{"formula": "Co3NiC2", "sg": "Pm", "xc": "SevenNet-0 (machine-learned potential)", "lowest zone-center optical phonon frequency (negative if imaginary) [1/cm]": 129.6}
{"formula": "t-elemental selenium", "case": "biaxial ε∥ = -2.4%, (0001) plane", "xc": "optB88-vdW", "lowest zone-center optical phonon frequency (negative if imaginary) [1/cm]": 117.8}
{"formula": "1T-tin(IV) selenide", "sg": "P-3m1, #164", "case": "-0.75% uniaxial strain parallel to [1-100]", "xc": "PET-OMat-S+D3(BJ) (machine-learned potential)", "lowest zone-center optical phonon frequency (negative if imaginary) [1/cm]": 118.0}
{"formula": "NiPdGe2", "sg": "P2_1/c, #14", "xc": "SevenNet-0 (machine-learned potential)", "lowest zone-center optical phonon frequency (negative if imaginary) [1/cm]": 31.37}
{"formula": "ordered PbSe0.5Te0.5", "sg": "R-3m, #166", "case": "biaxial ε∥ = +2%, (0001) plane", "xc": "PET-MAD-S 1.6 (machine-learned potential)", "lowest zone-center optical phonon frequency (negative if imaginary) [1/cm]": 17.11}
{"formula": "ScInS3", "sg": "P6_3/mmc, #194", "xc": "MACE-MPA-0 (machine-learned potential)", "lowest zone-center optical phonon frequency (negative if imaginary) [1/cm]": 40.49}
{"formula": "Al8Cu2Ni5Ir", "sg": "Cmmm, #65", "xc": "SevenNet-l3i5 (machine-learned potential)", "lowest zone-center optical phonon frequency (negative if imaginary) [1/cm]": 43.02}
{"formula": "Ge3C", "sg": "P-4m2", "xc": "GFN1-xTB (tight binding)", "lowest zone-center optical phonon frequency (negative if imaginary) [1/cm]": 78.95}
{"formula": "NaNbS3", "sg": "R3c", "xc": "DFT-r2SCAN", "lowest zone-center optical phonon frequency (negative if imaginary) [1/cm]": 67.28}
{"formula": "LuLaMgS4", "sg": "I4mm, #107", "xc": "MACE-MPA-0 (machine-learned potential)", "lowest zone-center optical phonon frequency (negative if imaginary) [1/cm]": -109.5}
{"formula": "yttrium orthoniobate", "sg": "Cmmm, #65", "case": "under an applied pressure of 3 GPa", "xc": "DFT-PBEsol", "lowest zone-center optical phonon frequency (negative if imaginary) [1/cm]": -162.5}
{"formula": "SrH4As2O8", "sg": "P-1, #2", "xc": "SevenNet-0 (machine-learned potential)", "lowest zone-center optical phonon frequency (negative if imaginary) [1/cm]": -456.5}
{"formula": "CuAl", "sg": "R-3m, #166", "xc": "PET-OMat-S (machine-learned potential)", "lowest zone-center optical phonon frequency (negative if imaginary) [1/cm]": 156.3}
{"formula": "Ba2ScTaO6", "sg": "Pmm2", "xc": "DFT-PBEsol", "lowest zone-center optical phonon frequency (negative if imaginary) [1/cm]": -38.29}
{"formula": "ScLaAl2O6", "sg": "P-3m1", "xc": "DFT-PBE", "lowest zone-center optical phonon frequency (negative if imaginary) [1/cm]": 103.7, "mean electronic dielectric constant ε∞": 4.180, "zero-frequency electronic refractive index (directional average)": 2.044, "refractive index difference ne − no": -0.043}
{"formula": "Ni9MnFe2", "sg": "Cmmm, #65", "xc": "MACE-MPA-0 (machine-learned potential)", "lowest zone-center optical phonon frequency (negative if imaginary) [1/cm]": 114.2}
{"formula": "ilmenite sodium metaantimonate", "case": "(0001) biaxial strain, ε∥ = +2.4%, ε⊥ = 0", "xc": "PET-OMAD-S (machine-learned potential)", "lowest zone-center optical phonon frequency (negative if imaginary) [1/cm]": 139.1}
{"formula": "BAlAsSb", "sg": "R3m, #160", "xc": "SevenNet-l3i5 (machine-learned potential)", "lowest zone-center optical phonon frequency (negative if imaginary) [1/cm]": 86.99}
{"formula": "ordered K0.5Li0.5Te", "sg": "P6_3/mmc, #194", "case": "under an applied pressure of 0.5 GPa", "xc": "DFT-PBE", "lowest zone-center optical phonon frequency (negative if imaginary) [1/cm]": -40.17}
{"formula": "TaW2", "sg": "Fmmm", "case": "-1.2% biaxial strain in the (001) plane", "xc": "EAM (force field)", "lowest zone-center optical phonon frequency (negative if imaginary) [1/cm]": 86.47}
{"formula": "HfTeO4", "sg": "Cmmm", "xc": "DFT-PBE", "lowest zone-center optical phonon frequency (negative if imaginary) [1/cm]": -234.1, "mean electronic dielectric constant ε∞": 6.577, "zero-frequency electronic refractive index (directional average)": 2.564}
{"formula": "nickel monosilicide", "sg": "Pmmn, #59", "case": "-2.25% uniaxial strain parallel to [100]", "xc": "PET-OMat-S (machine-learned potential)", "lowest zone-center optical phonon frequency (negative if imaginary) [1/cm]": 169.1}
{"formula": "SnHf2O6", "sg": "Immm, #71", "xc": "DFT-PBEsol", "lowest zone-center optical phonon frequency (negative if imaginary) [1/cm]": -180.4}
{"formula": "NiAs-type SnCu", "sg": "P63/mmc", "case": "+0.5% uniaxial strain along [0001]", "xc": "PET-MAD-S 1.6 (machine-learned potential)", "lowest zone-center optical phonon frequency (negative if imaginary) [1/cm]": 100.2}
{"formula": "AsAlNP", "sg": "R3m, #160", "xc": "DFT (LDA)", "lowest zone-center optical phonon frequency (negative if imaginary) [1/cm]": 121.0}
{"formula": "NiCd4", "sg": "Im-3m", "xc": "DFT-PBEsol", "lowest zone-center optical phonon frequency (negative if imaginary) [1/cm]": 15.54}
{"formula": "RuSnSr2O6", "sg": "C2/m, #12", "xc": "MACE-MPA-0 (machine-learned potential)", "lowest zone-center optical phonon frequency (negative if imaginary) [1/cm]": 79.09}
{"formula": "Ni2ThGe2", "sg": "I4/mmm, #139", "case": "biaxial ε∥ = -0.75%, (001) plane", "xc": "DFT-r2SCAN", "lowest zone-center optical phonon frequency (negative if imaginary) [1/cm]": 52.78}
{"formula": "Al3Y3In2N8", "sg": "Cm, #8", "xc": "SevenNet-0 (machine-learned potential)", "lowest zone-center optical phonon frequency (negative if imaginary) [1/cm]": 54.54}
{"formula": "GeHf2O6", "sg": "C222, #21", "case": "biaxial ε∥ = +1.5%, (100) plane", "xc": "DFT-PBE", "remark": "doubtful", "lowest zone-center optical phonon frequency (negative if imaginary) [1/cm]": 36.39}
{"formula": "VTiC2", "sg": "P4/mmm, #123", "xc": "DFT (LDA)", "lowest zone-center optical phonon frequency (negative if imaginary) [1/cm]": 297.2}
{"formula": "wurtzite cadmium(II) sulfide", "xc": "DFT-PBE", "lowest zone-center optical phonon frequency (negative if imaginary) [1/cm]": 40.97}